Task: estimate the PBEsol result for Hf2AlC (R3m).
Answer: density of states within about 0.2 eV of the Fermi energy 0.294 states/eV per atom and ⟨v_F⟩ 5.309 10⁵ m/s

Task: estimate the optB88-vdW result for Al3NP2 (P3m1) (at 20 GPa).
Answer: volume per atom 15 Å³ per atom

Task: estimate the HSE06 result for the cesium potassium zinc antimonide Cs2K2ZnSb2 (R-3m, rhombohedral) (remark: without LO-TO splitting).
Answer: highest Γ-point phonon frequency 273 1/cm

Q: What does HSE06 give for the yttrium silver germanide YAgGe (P63mc, hexagonal) (remark: doubtful: it includes the strain energy of another functional's geometry)?
A: The enthalpy of formation is -0.7 eV atom⁻¹.

Q: What does PET-MAD-S 1.6 (machine-learned potential) give for intermetallic PtPd2Li (P4/mmm, tetragonal)?
A: The volume per atom is 14 Å³ per atom.

Q: What does r²SCAN+D3(BJ) give for Cu2SnBr6 (R-3) (at 8 GPa)?
A: The computed smallest direct gap is 0.610 eV.

Task: estimate the TM result for intermetallic Sc4HfRu (P4/mmm, tetragonal).
Answer: enthalpy of formation -0.2 eV atom⁻¹

Q: What does LDA give for the palladium copper silver oxide Pd3CuAg2O6 (P2/m, monoclinic)?
A: The volume per atom is 12 Å³ per atom.

Q: What does r²SCAN give for intermetallic Ta5Cr (C2/m, monoclinic) (uniaxial strain ∥ [001]: +2%)?
A: The distance from tantalum to the furthest atom in its first coordination sphere is 3.527 Å and the mean strain normal to the load axis is -0.679 %.

Task: estimate the r²SCAN result for MgHf2Pd3 (P4/mmm).
Answer: density of states within about 0.2 eV of the Fermi energy 0.678 states/eV per atom, ħω_p (directional average) 5.211 eV, in-plane Drude plasma frequency 5.697 eV, ħω_p,c 4.067 eV, (ρλ)_avg over directions 10.53 10⁻¹⁶ Ω m² and resistivity–mean free path product in the basal plane 8.893 10⁻¹⁶ Ω m²

Task: estimate the r²SCAN+D3(BJ) result for the indium bismuth selenide In2Bi2Se5 (P-3m1, trigonal) (-4.5% equibiaxial strain in (0001)) (remark: without LO-TO splitting).
Answer: highest Γ-point phonon frequency 192 1/cm

Q: What does PBEsol give for the strontium tantalum nitride SrTaN2 (R-3m, rhombohedral)?
A: The resistivity–mean free path product in the basal plane is 10.34 10⁻¹⁶ Ω m² and the (ρλ)_c is 16.71 10⁻¹⁶ Ω m².